Simulation summary

formula & symmetry & case & functional & remark & result \\
\hline
D019 WIr₃ & - & Pt substituting for W, 1 out of 6 & rev-vdW-DF2 & - & D(E) averaged from about 0.4 eV below to about 0.4 eV above EF 0.690 states/eV per atom \\
Rb2CdNiF6 & Fm-3m & - & TM & not the ground state & max. atomic spin moment ms 1.725 μB \\
BiNbO₄ & I4₁/a & neutral Nb vacancy, 24-atom host supercell, chemical potentials taken from the elemental phases & r2SCAN & - & defect formation energy 14.48 eV \\
HfGaAl₂ & I4/mmm & Si substituting for Al, 1 out of 18 & PET-OMAD-S (machine-learned potential) & - & substitution energy E_sub -0.19 eV \\
LaRuIrGa2 & I-4m2 & (100) surface, 8.7 Å film & PBEsol & - & mean nearest-neighbor separation 2.550 angstrom; slab thickness between the outermost nuclei 7.100 angstrom; minimum nearest-neighbour distance 2.431 angstrom \\
Mg₃CdZn₂O₆ & C222 & neutral Mg vacancy (site 1 of 2), 48-atom host supercell, chemical potentials taken from the elemental phases & BLYP+D3 & doubtful: it includes the strain energy of another functional's geometry & defect formation energy 9.17 eV \\
(110)-oriented Y₄IrAg₃ surface & P4/mmm & slab thickness = 12.4 Å & HSE06 & doubtful: it includes the strain energy of another functional's geometry & specific surface energy 1.01 J/m^2 \\
(100)-oriented Pd₄Sn surface & Fdd2 & slab thickness = 7.2 Å & PBEsol & doubtful: the cells may differ in a second way, such as a distortion that only some of them made, so their differences needn't come from the stated change & specific surface energy 1.19 J/m^2 \\
Fe₄AsPO₁₁ & P1 & - & HSE06 & not the ground state & max. atomic spin moment ms 4.275 μB \\
WTiSiC3 & P3m1 & (11-20) surface, 4.7 Å film & r2SCAN+SOC & doubtful: it includes the strain energy of another functional's geometry & specific surface energy 1.99 J/m^2 \\
(110)-oriented SrLa₂ surface & I4/mmm & slab thickness = 5.3 Å & r2SCAN+SOC & - & work function φ 2.57 eV \\
(010)-oriented Mg₃In₂Ga surface & Cmmm & slab thickness = 13.6 Å & PBEsol & doubtful & D(E) averaged from about 0.2 eV below to about 0.2 eV above EF 0.420 states/eV per atom \\
Y3Al2 & P4/mbm & neutral Al-on-Y antisite (6-fold site), 30-atom cell, Y-rich & HSE06 & doubtful: it includes the strain energy of another functional's geometry & defect formation energy 2.58 eV \\
NaAgAlBS4 & C2 & - & r2SCAN & - & calculated band-gap energy 2.75 eV \\
MnPt₄Ni₅ & P4/m & - & r2SCAN & - & D(E) averaged from about 0.2 eV below to about 0.2 eV above EF 0.869 states/eV per atom; spin polarization near the Fermi level -56.54 %; max. atomic spin moment ms 3.853 μB \\
Ba₂Bi₂O₂Te₃ & C2/m & - & r2SCAN & - & directional harmonic mean hole mass ⟨1/mh*⟩⁻¹ 0.338 m_0 \\
BaSrCuGe & R3m & - & r2SCAN & - & formation energy -0.41 eV atom⁻¹ \\
MnRhAsO & P4/nmm & neutral Rh vacancy, 32-site supercell & r2SCAN & - & D(E) averaged from about 0.4 eV below to about 0.4 eV above EF 0.272 states/eV per atom; total magnetic moment per cell 0.000 μB; max. atomic spin moment ms 4.075 μB \\
Pt₂PdAu₉ & P4/mmm & Cu substituting for Au (site 2 of 4), 1 out of 18 & BEEF-vdW & - & D(E) averaged from about 0.4 eV below to about 0.4 eV above EF 0.412 states/eV per atom \\
(001)-oriented PbClBr surface & Pnma & slab thickness = 13.7 Å & PBEsol & doubtful: the cell, or its vacuum, may be too small for this result & specific surface energy 0.18 J/m^2 \\
TiNbPdZn & P4mm & neutral antisite Zn on the Nb sublattice, 32-atom host supercell, chemical potentials taken from the elemental phases & HSE06 & doubtful: it includes the strain energy of another functional's geometry & defect formation energy -0.04 eV \\
Al3PAs2 & P63mc & Se substituting for As (site 1 of 2), 1 in 16 & HSE06 & - & calculated largest eigenvalue gap in the neighborhood of the Fermi level 1.855 eV; calculated HOMO-LUMO gap 0.000 eV \\
(010)-oriented In₂GaP₂As surface & Cm & slab thickness = 6.1 Å & LDA & doubtful: it includes the strain energy of another functional's geometry & specific surface energy 0.84 J/m^2 \\
Cd4ZnTe5 & I-4 & - & PBEsol & - & frequency of the lowest Γ-point optical mode (negative values denote imaginary frequencies) 42.62 cm-1 \\
(101̄0)-oriented WNi₃ surface & P6₃/mmc & slab thickness = 8.7 Å & HSE06 & doubtful: it includes the strain energy of another functional's geometry & specific surface energy 2.07 J/m^2 \\
polar orthorhombic ZrO₂ & - & In substituting for Zr, 1 out of 8 & r2SCAN & doubtful: the cell may not be fully relaxed & max. atomic spin moment ms 0.189 μB \\
Mg3Y2Au4 & P-3m1 & (11-20) surface, 9.5 Å film & MS0 & - & work function φ 3.68 eV \\
BaSrTa2N2O4 & Cm & - & SCAN & doubtful: it includes the strain energy of another functional's geometry & formation energy -2.67 eV atom⁻¹ \\
YZnPS & R3̄m & freestanding sheet, layer number N = 1 & HISS & - & electron affinity (EA) 4.91 eV \\
Pt₂CuAl₃ & P4/mmm & - & r2SCAN & - & spectral reflectance at 589 nm 59.44 %; real refractive index (589 nm) 2.546; Im(ñ) at 589 nm 3.541; real refractive index (193 nm) 1.932; Im(ñ) at 193 nm 1.705 \\
RuIr3 & Pm-3m & Co substituting for Ir, 1 in 24 & HSE06 & - & D(E) averaged from about 0.4 eV below to about 0.4 eV above EF 0.632 states/eV per atom; spin polarization near the Fermi level -1.97 %; total magnetic moment per cell 2.764 μB; max. atomic spin moment ms 2.357 μB \\
Pt₈ZrSn₇ & P6̄m2 & two widely spaced dopants & rev-vdW-DF2 & - & D(E) averaged from about 0.4 eV below to about 0.4 eV above EF 0.451 states/eV per atom \\